Simulation summary

MgO [Fm-3m], Ga on Mg's site next to a vacancy of O, charge 0, spin 1/2, about C4v symmetry, nucleus: Ga with 5 O at 2.23 to 2.34 Å, part of the defect and with the most spin
functional: r²SCAN on HSE06 geometries
remark: the isotropic part lacks core polarization; in a test radical the isotropic part was over 25% off the all-electron value
isotropic ⁶⁹Ga hyperfine coupling a: 5274 MHz
axial ⁶⁹Ga hyperfine coupling b (A∥ = a + 2b): -7.10 MHz

W [Im-3m], O_i–O_i defect pair, pair at 2.19 Å in a cell of 108 lattice sites, bridged by 2 host atoms, 4 W in the first shell of each O
functional: DFT (r2SCAN)
change in the relaxation volume on pairing: -1.0 Å³
largest displacement of a host atom: 0.28 Å
Bader charge of O: -1.26 e
shortest O-W distance: 1.94 Å

NiSi [Pnma], random substitution of silicon by zinc, concentration 24% on the silicon sublattice, 12.0 per 100 sites overall
functional: DFT (PBEsol)
remark: a cell changed shape, which a film might not allow
typical distance from Zn to the nearest Zn: 3.01 Å
typical distance from Zn to the nearest Si: 2.60 Å
typical distance from Zn to the nearest Ni: 2.37 Å
typical distance from Si to the nearest Si: 2.60 Å
typical distance from Si to the nearest Ni: 2.26 Å
typical distance from Ni to the nearest Ni: 2.61 Å

tetragonal SrTiO3(001) in a reconstructed, hydroxylated SrO-terminated form with OH shared between two Sr and lattice OH, after adsorption of 3.3 HF nm⁻², reaction HF(g) → HF(surface, split or whole), A = 1.21 nm² per surface cell
functional: HSE06//r²SCAN+rVV10
remark: not checked against measurements
mean reaction energy (from zero up to this coverage): -1.50 eV
mean reaction energy (from 1.7 per nm² up to this coverage): -1.41 eV

SiH3SiHSiH3 adsorbed on Ru/Si-terminated CsCl-type RuSi(110) precovered with 12.3 O per nm², 0.97 nm² cell
functional: RPBE//rev-vdW-DF2
remark: the same calculation in rev-vdW-DF2 missed its lab check on clean surfaces; the surface itself rearranges; the layer rearranges into a lower form than its reference; the search may have missed a lower arrangement of the layer; may include a further rebuilding of the surface
formation energy (against SiH4(g) and H2(g)): 0.71 eV

zero-bias MIM junction of FE ZrO2(001) (Pca2_1) with W(110) on both sides, 8 cation planes thick, bcc W strained to fit the film, abrupt single-domain model, polarization counted from cubic fluorite, with 1/2 O removed for each outermost cation at its top interface, polarized toward the top interface
functional: TASK on r²SCAN+rVV10 geometries
remark: not checked against measurements
shift of the top interface's electron barrier from the stoichiometric interface's: -0.65 eV

Ru [P63/mmc], C-O interstitial pair, supercell of 96 sites, d(C–O) = 2.19 Å, 3 host neighbors in common, CN(C–Ru) = 6, CN(O–Ru) = 4
functional: PBEsol on rescaled r²SCAN geometries
remark: not checked against measurements; may not be converged with the cell's size
binding energy (positive if they attract): -1.509 eV

beta-Ga2O3 [C2/m], lithium–lithium complex (Li_{Ga}–Li_{Ga}), charge -1, spin 1/2, on the Ga site with 4 O at a mean 1.84 Å and the Ga site with 4 O at a mean 1.84 Å, about C2 symmetry, nucleus: Ga with 6 O at 1.92 to 2.11 Å, 4.46 Å from the atom with the most spin, mean of 2 alike
functional: DD-PBE0 on HSE06 geometries
quadrupole coupling eQVzz/h of ⁶⁹Ga: 13.4 MHz
net spin on the atom (in its Voronoi cell): 0.000 electrons

HfO2 [Pca21], aluminum–hydrogen complex (Al_{Hf}–H_{i}), charge +1, spin 1/2, about C1 symmetry, nucleus: H with 1 O at 0.98 Å and 1 Hf at 2.45 Å, part of the defect, 3.33 Å from the atom with the most spin
functional: hybrid DFT (HSE06)
remark: a lower, rearranged state exists; the electron may be partly the host's own
isotropic ¹H hyperfine coupling a: 0.29 MHz
axial ¹H hyperfine coupling b (A∥ = a + 2b): 1.94 MHz
net spin on the atom (in its Voronoi cell): 0.002 electrons

GaSb (F-43m) with C replacing 1.56% of the Ga atoms (2.7×10²⁰ cm⁻³), periodically repeated neutral impurity, at the pure host's r2SCAN+rVV10 lattice constants, SOC not included
functional: DFT (r2SCAN)
remark: not checked against measurements
energy of the conduction valley at L relative to the band edge (undoped host): 0.194 eV
energy of the conduction valley at 0.81 of the way from Γ to X relative to the band edge (undoped host): 0.558 eV

gaseous TiCpMe2, name: (cyclopentadienyl)dimethyltitanium
functional: G0W0@ωB97X-D3(BJ)//ωB97X-D3(BJ)
remark: not checked against measurements
binding energy of occupied level 1 (counted from the highest, with levels of like energy grouped): 7.2 eV
binding energy of occupied level 2 (counted from the highest, with levels of like energy grouped): 8.9 eV
binding energy of occupied level 3 (counted from the highest, with levels of like energy grouped): 9.3 eV
binding energy of occupied level 4 (counted from the highest, with levels of like energy grouped): 9.3 eV
binding energy of occupied level 5 (counted from the highest, with levels of like energy grouped): 9.4 eV
binding energy of occupied level 6 (counted from the highest, with levels of like energy grouped): 13.1 eV

amorphous In-Ga-Zn oxide (In:Ga:Zn = 5:1:3), Ga atom (neighbours O at 1.82, 1.85, 1.85 and 2.00 Å; nearest metal Zn at 2.83 Å; 1.77 Å from the defect) at an O vacancy (charge +2; the missing O was bonded to 1 In, 1 Ga and 1 Zn; nearest metals Ga at 1.8 Å, Zn at 2.1 Å, In at 2.4 Å, Zn at 3.3 Å and In at 3.4 Å)
functional: LAK on r²SCAN geometries
remark: such values missed their lab check; a learned potential made the glass
quadrupole coupling C_Q of ⁷¹Ga: 38.5 MHz
field-gradient asymmetry η: 0.29

HF adsorbed on Si-terminated ZrSi2(021) (axes c < a < b)
functional: optB88-vdW//rev-vdW-DF2
remark: the same calculation in rev-vdW-DF2 missed its lab check on binding energies
harmonic free energy of adsorption at 10 Pa (200 °C): 0.55 eV
harmonic free energy of adsorption at 10 Pa (300 °C): 0.77 eV
harmonic free energy of adsorption at 10 Pa (400 °C): 0.98 eV

I-terminated Si(100)-(2×1) (one I per dimer atom), etch step (*Si)2(*SiI)SiI + MeOH(g) → (*Si)2(*SiI)Si(OCH3) + HI(g) (MeOH replacing I), 1.18 nm² slab model
functional: HSE06-D3(BJ)//r²SCAN+rVV10
remark: includes the strain of a crowded layer; its k-points omit Γ, so the gap may be too wide
theoretical gap of the thin slab with its surface states (before the step): 1.85 eV
highest occupied level of the slab (before the step, relative to vacuum): -5.86 eV
lowest unoccupied level of the slab (before the step, relative to vacuum): -4.02 eV

amorphous In-Ga oxide (In:Ga = 1:2), O atom (bonded to 1 In and 2 Ga; 2.84 Å from the defect) at an O vacancy with one H 2.7 Å away (charge -1; as H on metal; the missing O was bonded to 1 In and 2 Ga; the metals nearest to the vacant site are Ga at 0.8 Å, In at 2.3 Å, Ga at 2.8 Å, Ga at 3.2 Å and Ga at 3.5 Å)
functional: DFT (r2SCAN)
remark: such values missed their lab check; a learned potential made the glass; metals trap two of the electrons, and in HSE06 such forms are almost never as stable as charge +1
quadrupole coupling C_Q of ¹⁷O: 5.11 MHz
field-gradient asymmetry η: 0.15

substitutional Ga on the Ni site in amorphous Ni50Ta50, averaged over the different sites
functional: RPBE on r²SCAN geometries
remark: not checked against measurements; a learned potential made the glass; only 2 sites gave a value; sites were chosen for an easy hop of the host's atom
binding energy to a neighbouring Ni vacancy (positive if they attract): -0.01 eV
barrier to hop into a neighbouring Ni vacancy: 1.31 eV